amorphous In0.63Ga0.29Sn0.08Ox by r2SCAN (remark: a learned potential made the glass) -> total dielectric constant (electronic + ionic) 14.239
amorphous As7S69Se24 by r2SCAN (remark: a learned potential made the glass) -> total dielectric constant (electronic + ionic) 5.340
amorphous Y0.51Si0.32Zr0.17O1.75 by r2SCAN (remark: a learned potential made the glass) -> total dielectric constant (electronic + ionic) 13.682
amorphous Hf0.6Al0.21Zr0.11Si0.08O1.9 by r2SCAN (remark: a learned potential made the glass) -> total dielectric constant (electronic + ionic) 15.197
amorphous Al50Si39Mg11 oxide by r2SCAN (remark: a learned potential made the glass) -> total dielectric constant (electronic + ionic) 6.791
amorphous Al0.56B0.33Si0.11O1.56 by r2SCAN (remark: a learned potential made the glass) -> total dielectric constant (electronic + ionic) 6.347
amorphous La0.61Si0.39O1.7 by r2SCAN (remark: a learned potential made the glass) -> total dielectric constant (electronic + ionic) 16.102
amorphous Ge0.3S0.28Te0.26Se0.16 by r2SCAN (remark: a learned potential made the glass) -> total dielectric constant (electronic + ionic) 10.872
amorphous La0.95Hf0.05O1.52 by r2SCAN (remark: a learned potential made the glass) -> total dielectric constant (electronic + ionic) 29.281
amorphous silicon-carbon-nitrogen-hydrogen (55 at.% Si, 12 at.% C, 28 at.% N and 5 at.% H, ρ = 2.424 g/cm³) by r2SCAN (remark: a learned potential made the glass) -> total dielectric constant (electronic + ionic) 11.258
amorphous Se0.6Ga0.28Sb0.12 by r2SCAN (remark: a learned potential made the glass) -> total dielectric constant (electronic + ionic) 15.805
amorphous Hf67Si26Al7 oxynitride with 18% N by r2SCAN (remark: a learned potential made the glass) -> total dielectric constant (electronic + ionic) 15.856
amorphous B37Si35Al28 oxide by r2SCAN (remark: a learned potential made the glass) -> total dielectric constant (electronic + ionic) 4.396
a-Hf-Mg-Ta-O (cation ratio Hf:Mg:Ta = 52:30:18) by r2SCAN (remark: a learned potential made the glass) -> total dielectric constant (electronic + ionic) 18.424
amorphous Ta75Ba17Hf8 oxide by r2SCAN (remark: a learned potential made the glass) -> total dielectric constant (electronic + ionic) 18.149
amorphous Zr0.78Ta0.22O2.11 by r2SCAN (remark: a learned potential made the glass) -> total dielectric constant (electronic + ionic) 23.818
amorphous Zn0.53Ga0.35Hf0.12O1.29 by r2SCAN (remark: a learned potential made the glass) -> total dielectric constant (electronic + ionic) 12.793
amorphous Ga0.57Sn0.43O1.71 by r2SCAN (remark: a learned potential made the glass) -> total dielectric constant (electronic + ionic) 12.562
amorphous Si0.65B0.17Al0.1Li0.08O1.75 by r2SCAN (remark: a learned potential made the glass) -> total dielectric constant (electronic + ionic) 4.321
amorphous Si0.74Ti0.15B0.11O1.95 by r2SCAN (remark: a learned potential made the glass) -> total dielectric constant (electronic + ionic) 4.736
amorphous Y53Hf47 oxide by r2SCAN (remark: a learned potential made the glass) -> total dielectric constant (electronic + ionic) 18.326
amorphous Ta67Nb24La9 oxide by r2SCAN (remark: a learned potential made the glass) -> total dielectric constant (electronic + ionic) 24.559
amorphous La0.52Nb0.48O1.98 by r2SCAN (remark: a learned potential made the glass) -> total dielectric constant (electronic + ionic) 22.253
amorphous Se0.69As0.15Ge0.1S0.06 by r2SCAN (remark: a learned potential made the glass) -> total dielectric constant (electronic + ionic) 8.470